Simulation summary

Hf3Ti3Ge2Si (space group P-62m)
functional: optB86b-vdW
density of states within about 0.2 eV of the Fermi energy: 0.532 states/eV per atom

Al2TeSSe (space group Cc)
functional: PET-MAD-S 1.6 (machine-learned potential)
ΔE_f: -0.92 eV per atom

RuCo3 (space group P-6m2), neutral Ru vacancy (V_Ru), simulation box of 36 atoms
functional: r²SCAN+rVV10
density of states within about 0.4 eV of the Fermi energy: 0.994 states/eV per atom
spin polarization near the Fermi level: -37.39 %
largest atomic spin magnetic moment: 1.935 Bohr magnetons

TaTi2O6 (space group P42/mnm)
functional: HISS
largest atomic spin magnetic moment: 0.389 Bohr magnetons

WAl3 (space group Pmm2)
functional: LDA
density of states within about 0.4 eV of the Fermi energy: 0.344 states/eV per atom

CsK2YbP2O8 (space group P-3m1), neutral K vacancy (V_K), 28-atom cell, chemical potentials of the pure elements
functional: r2SCAN
remark: doubtful: the result may have an error that comes from the set-up or the analysis
E_f: 4.96 eV

(1 1 0)-oriented NbRh surface (space group P21/m), slab thickness = 9.5 Å
functional: GAM
remark: doubtful: it includes the strain energy of another functional's geometry
surface energy: 2.54 J m-2

Na2Sb2Se3S (space group Pm)
functional: LAK
remark: doubtful: it includes the strain energy of another functional's geometry
E_mix (ref. NaSbSe2 and NaSbS2, both R-3m): -4.155 meV/atom

gamma-copper molybdate, Ag at the Cu position (Ag_Cu) (site 2 of 3), sublattice concentration 1/6
functional: HSE06
remark: doubtful
calculated max. energy gap near E_F: 1.879 eV
calculated gap between the highest occupied and lowest unoccupied levels: 1.879 eV
total magnetic moment per cell: 2 Bohr magnetons
largest atomic spin magnetic moment: 0.758 Bohr magnetons

HfNb2Sb (space group Cmcm), (001) surface, 5.3 Å film
functional: HISS
calculated VBM–CBM gap: 0.00 eV

PdNi3Ga3Al (space group R3), neutral interstitial C atom (C_i), 32-atom cell, chemical potentials of the pure elements
functional: r²SCAN+rVV10
E_f: 2.94 eV

PdNi5Se8 (space group F-43m)
functional: PBEsol+DMFT
largest lasting magnetic moment of any d shell in the paramagnetic regime: 0.124 Bohr magnetons
highest instantaneous on-site magnetic moment of the d electrons: 1.090 Bohr magnetons
quasiparticle mass enhancement factor m*/m_b: 1.255

Ir2Zn2Ga (space group P4/mbm), Sn at the Zn position (Sn_Zn), sublattice concentration 1/12
functional: PET-OMAD-S (machine-learned potential)
energy of substitution: 0.07 eV

Rb3O4F (space group I4/mmm), (100) surface, 6.1 Å film
functional: PBEsol
work function φ: 3.64 eV

ordered TiBr0.5I2.5 (space group Amm2), Cl at the I position (Cl_I) (site 3 of 3), sublattice concentration 1/20
functional: r²SCAN+D3(BJ)
lattice constant a: 6.576 Å
b lattice parameter: 12.35 Å
lattice parameter c: 6.989 Å
average nearest-neighbor distance at the 2-coordinate dopant site: 2.436 Å
volume change per atom: -0.760 %

HfTiSi (space group P31m), neutral Si vacancy (next to 6 Hf and 3 Ti), 27-atom cell
functional: HSE06
density of states within about 0.4 eV of the Fermi energy: 0.442 states/eV per atom

ordered BaNiSi0.25Ge1.75 (space group Cm)
functional: PBEsol
atomic volume: 20.8 Å3/atom

perovskite ScVO3, neutral vanadium vacancy (Vac_V), simulation box of 40 atoms
functional: r²SCAN+rVV10
total magnetic moment per cell: 11 Bohr magnetons
largest atomic spin magnetic moment: 1.570 Bohr magnetons

ScAlN2 (space group C2/m), Sn substituting for Al (site 3 of 3), 1 in 8
functional: vdW-DF2
remark: doubtful: it includes the strain energy of another functional's geometry
energy of substitution: 5.15 eV

(0 0 1)-oriented Mn5Ga6 surface (space group Immm), slab thickness = 11.8 Å
functional: HSE12
net spin moment: 1.79 μB per atom

ScSb3Se4TeS (space group Pm)
functional: HSE06+D3
calculated VBM–CBM gap: 0.72 eV

(0 1 0)-oriented ordered In0.5Al0.5N surface (space group Pna21), slab thickness = 10.0 Å
functional: TPSS
ionisation energy: 5.47 eV

MgNiP (space group P63/mmc), Te substituting for P, 1 in 8
functional: r2SCAN
lattice constant a: 3.788 Å
lattice parameter c: 7.474 Å
average nearest-neighbor distance at the 3-coordinate dopant site: 2.422 Å
volume change per atom: 4.287 %

ordered KNi2Te1.5Se0.5 (space group Amm2)
functional: SevenNet-0 (machine-learned potential)
ΔE_f: -0.50 eV per atom

(1 0 0)-oriented ordered CdSn0.5Ge0.5As2 surface (space group I-42m), slab thickness = 11.8 Å
functional: r2SCAN
surface energy: 0.67 J m-2

NiAg2Cu4 (space group I4mm), neutral Ni-on-Cu antisite (next to 12 Cu and 1 Ni), 35-atom cell, from the pure elements
functional: optPBE-vdW
remark: doubtful: it includes the strain energy of another functional's geometry
E_f: 0.00 eV

BeZnS2 (space group Cm)
functional: PET-OMat-S (machine-learned potential)
isotropic shear modulus μ (Hill approximation): 46.09 GPa
Hill-averaged Young's modulus: 115.8 GPa
VRH Poisson's ratio: 0.257
longitudinal sound velocity v_l (polycrystalline): 6.477 km/s
aggregate shear-wave velocity V_S: 3.707 km/s
Debye temperature (elastic): 475.5 K

CsNa2Bi (space group R-3m), neutral Cs vacancy (V_Cs), 32-atom cell, chemical potentials of the pure elements
functional: r²SCAN+D4
E_f: 1.57 eV

Ti2VMo5 (space group I4/mmm), Nb substituting for V, 1 in 4
functional: r²SCAN+SOC
density of states within about 0.4 eV of the Fermi energy: 1.006 states/eV per atom

Ti4TaRu3Cu2 (space group Cm), neutral Ti vacancy (V_Ti) (site 1 of 4), simulation box of 30 atoms
functional: r2SCAN
density of states within about 0.4 eV of the Fermi energy: 0.666 states/eV per atom

AuCu2NiSn2 (space group C2/m)
functional: SevenNet-l3i5 (machine-learned potential)
lowest ω_opt(Γ) (< 0 if imaginary): 21.09 cm^-1

Sc3Cu4Si4 (space group C2/m), Pb at the Si position (Pb_Si) (3-fold site), sublattice concentration 1/12
functional: r2SCAN
density of states within about 0.4 eV of the Fermi energy: 0.240 states/eV per atom